compound & case & method & remark & result \\
\hline
SiF$_2$ on the 2×1 reconstructed Si(100) surface terminated by one H per dimer atom & coverage 0.85 × 10¹⁴ cm⁻², molecular state & ωB97M-V//r²SCAN+rVV10 & not checked against measurements; at best metastable, as a reacted form is lower in r2SCAN+rVV10 & adsorption energy (negative if bound) -0.20 eV \\
Si$_2$H$_6$ adsorbed on the Ru(0001) surface with 2.5 preadsorbed acetylacetonate ligands per nm² & 1.59 nm² cell, acac: acetylacetonate & rev-vdW-DF2 & this method missed its lab check on clean surfaces; an adsorbate has partly split; an adsorbed state may be short-lived; it may split as it lands & adsorption energy (negative if bound) -4.11 eV \\
BF$_3$ on alpha-cristobalite SiO$_2$(101) bearing 4.9 surface Si-CH$_3$ groups per nm² & coverage 0.61 × 10¹⁴ cm⁻², molecular state & ωB97M-V//r²SCAN+rVV10 & not checked against measurements & adsorption energy (negative if bound) -0.26 eV \\
Cu(acac)2 adsorbed on Al-terminated θ-CuAl2(001) precovered with 21.9 Cu per nm² & 1.83 nm² cell, acac: acetylacetonate & rev-vdW-DF2 & this method missed its lab check on clean surfaces; the surface itself rearranges; the layer rearranges into a lower form than its reference; an adsorbed state may be short-lived; it may split as it lands; the layer is metastable & adsorption energy (negative if bound) -3.46 eV \\
H$_2$S on clean NiAl(110) & coverage 1.08 × 10¹⁴ cm⁻², molecular state & RPBE & the same calculation in r2SCAN+rVV10 missed its lab check & adsorption energy (negative if bound) 0.02 eV \\
SiMe3(NMe2) adsorbed on bare C54-TiSi2(001) & coverage 0.64 × 10¹⁴ cm⁻², molecular state & rev-vdW-DF2 & not checked against measurements; the thin slab distorts; the surface is metastable, as it has a lower form; a bond of the surface opens & adsorption energy (negative if bound) -1.07 eV \\
SiH$_3$OC(CH$_3$)(CHC(CH$_3$)(O)) adsorbed on Co/Si-terminated CoSi$_2$(110) & - & r²SCAN+rVV10//rev-vdW-DF2 & the same calculation in rev-vdW-DF2 missed its lab check; a lower, chelated state may have been missed; some starts fell apart, so it may be short-lived & adsorption energy (negative if bound) -2.04 eV; formation energy (against CH4(g), H2O(g), SiH4(g) and H2(g)) 3.79 eV \\
aniline adsorbed on a free monolayer of MoS2, with one top S in 16 missing & coverage 0.72 × 10¹⁴ cm⁻², molecular state & ωB97M-V//r²SCAN+rVV10 & not checked against measurements & adsorption energy (negative if bound) -0.74 eV \\
SiH$_2$-adsorbed hydroxylated α-Al$_2$O$_3$ (0001) surface, 15.3 bridging OH groups/nm² & coverage 0.73 × 10¹⁴ cm⁻², molecular state & RPBE-D3//r²SCAN+rVV10 & not checked against measurements & adsorption energy (negative if bound) -1.79 eV \\
pyridine adsorbed on bare β-Ga2O3(010) & coverage 0.73 × 10¹⁴ cm⁻², molecular state & RPBE-D3//r²SCAN+rVV10 & the surface is metastable, as it has a lower form & adsorption energy (negative if bound) -1.72 eV \\
Sc(N(CH3)2)3 adsorbed on Sc/Si-terminated ScSi(010) (axes c < a < b) & - & r²SCAN+rVV10//rev-vdW-DF2 & the same calculation in rev-vdW-DF2 missed its lab check; the program warned about an electronic state & adsorption energy (negative if bound) -4.07 eV; formation energy (against Sc(s), CH4(g), NH3(g) and H2(g)) 1.44 eV \\
SiCl$_4$ adsorbed on β-Si$_3$N$_4$(0001) bearing 6.0 Si–H bonds and 6.0 NH groups per nm² & coverage 0.67 × 10¹⁴ cm⁻², molecular state & HSE06-D3//r²SCAN+rVV10 & not checked against measurements & adsorption energy (negative if bound) -0.53 eV \\
O2 adsorbed on bare hexagonal La2O3(0001) & coverage 0.83 per nm², intact & RPBE-D3//r²SCAN+rVV10 & not checked against measurements & adsorption energy (negative if bound) -0.07 eV \\
BH$_2$N(CH$_3$)$_2$ adsorbed on the Mo(111) surface & - & r²SCAN+rVV10//rev-vdW-DF2 & the same calculation in rev-vdW-DF2 missed its lab check & adsorption energy (negative if bound) -2.22 eV; formation energy (against BH3(g), NH3(g), CH4(g) and H2(g)) -1.73 eV \\
WOI$_2$ on tetragonal WSi$_2$(112) with Si termination & - & RPBE//rev-vdW-DF2 & the same calculation in rev-vdW-DF2 missed its lab check; the surface itself rearranges; some starts fell apart, so it may be short-lived & adsorption energy (negative if bound) -3.03 eV; formation energy (against W(s), HI(g), H2O(g) and H2(g)) -2.02 eV \\
Al(CH2CHCH2)(C2H5)2 adsorbed on Al/Co-terminated CoAl(110) & - & r²SCAN+rVV10//rev-vdW-DF2 & the same calculation in rev-vdW-DF2 missed its lab check; a bond is so stretched that an adsorbate may be little more than its pieces; the slab's lower magnetic state isn't used & adsorption energy (negative if bound) -3.08 eV; formation energy (against Al(s), CH4(g) and H2(g)) 3.71 eV \\
hydroxylated monoclinic HfO$_2$($\bar{1}$11) (2.3 terminal OH and 2.3 bridging OH per nm²) with adsorbed N$_2$ & coverage 0.76 × 10¹⁴ cm⁻², molecular state & HSE06-D3//r²SCAN+rVV10 & not checked against measurements & adsorption energy (negative if bound) -0.36 eV \\
MoCl$_5$ on the bare p(2×2)-reconstructed Ge(100) surface with buckled dimers & coverage 0.78 × 10¹⁴ cm⁻², molecular state & RPBE-D3//r²SCAN+rVV10 & the same calculation in r2SCAN+rVV10 missed its lab check & adsorption energy (negative if bound) -2.41 eV \\
H2O2 adsorbed on bare Ir(111) & coverage 0.98 per nm², intact & RPBE & the same calculation in r2SCAN+rVV10 missed its lab check; at best metastable, as a reacted form is lower in r2SCAN+rVV10 & adsorption energy (negative if bound) -0.11 eV \\
SiH3Br adsorbed on Si-terminated ZrSi2(021) (axes c < a < b) & - & optB88-vdW//rev-vdW-DF2 & the same calculation in rev-vdW-DF2 missed its lab check & adsorption energy (negative if bound) -0.55 eV; formation energy (against SiH4(g), HBr(g) and H2(g)) -1.31 eV \\
SiMe3(NEt2) adsorbed on diamond(100)-(2×1), with one H on each dimer atom & coverage 0.99 per nm², intact & RPBE-D3//r²SCAN+rVV10 & not checked against measurements & adsorption energy (negative if bound) -0.57 eV \\
SiH$_3$(NiPr$_2$) adsorbed on clean cubic TaN(100) (distorted) & coverage 0.65 × 10¹⁴ cm⁻², molecular state & r²SCAN+rVV10 & this method missed its lab check; the thin slab distorts; the surface is metastable, as it has a lower form; at best metastable, as a reacted form is lower in r2SCAN+rVV10 & adsorption energy (negative if bound) -2.01 eV \\
Si$_2$Cl$_6$ adsorbed on the Si-terminated Mo$_3$Si(110) surface & - & rev-vdW-DF2 & this method missed its lab check & adsorption energy (negative if bound) -0.66 eV; formation energy (against HCl(g), SiH4(g) and H2(g)) -5.40 eV \\
EtSH adsorbed on hydroxylated anatase TiO2(001), with 4.7 terminal OH per nm² & coverage 0.78 × 10¹⁴ cm⁻², molecular state & HSE06-D3//r²SCAN+rVV10 & not checked against measurements; the real surface's reconstruction is left out & adsorption energy (negative if bound) -0.75 eV \\